First-principles data

Compound & Space group & Theory & Remark & Formation energy from the elements [eV atom⁻¹] & observed \\
\hline
MnFe6Ge6 & P6/mmm & DFT (r2SCAN) & doubtful & -0.04 & - \\
Ca$_{3}$Sn & P6$_{3}$/mmc, hexagonal & PET-MAD-S 1.6 (machine-learned potential) & - & -0.53 & - \\
Ga$_{13}$CN & R3m, rhombohedral & DFT (r2SCAN) & - & 0.08 & - \\
Sc$_{5}$AgSe$_{4}$S$_{4}$ & Imm2, orthorhombic & PET-OMat-S (machine-learned potential) & - & -1.59 & - \\
Ta$_{3}$Si & I-4, tetragonal & SevenNet-0 (machine-learned potential) & - & -0.45 & Ta3Si (P42/n): formation enthalpy = -37 kcal/mol (298 K) \\
Mn$_{4}$Fe$_{3}$RuNi$_{4}$Ga$_{4}$ & P-43m, cubic & hybrid DFT (HSE06) & doubtful & -0.22 & - \\
V$_{2}$MnSi$_{6}$ & C222, orthorhombic & PET-OMat-S (machine-learned potential) & - & -0.42 & - \\
orthorhombic CaGe$_{2}$O$_{5}$ & - & SCAN+rVV10 & doubtful: it includes the strain energy of another functional's geometry & -2.39 & - \\
Y$_{5}$TeSe$_{5}$ & C2/m, monoclinic & TM & doubtful: it includes the strain energy of another functional's geometry & -1.83 & - \\
Sr$_{4}$Ca$_{6}$Pd$_{3}$Ir & P1, triclinic & DFT (r2SCAN) & - & -0.40 & - \\
GaAl$_{7}$P$_{4}$As$_{4}$ & Cm, monoclinic & hybrid DFT (HSE06) & doubtful: it includes the strain energy of another functional's geometry & -0.65 & - \\
La6GaSn2 & P-62m & DFT-PBEsol & - & -0.57 & - \\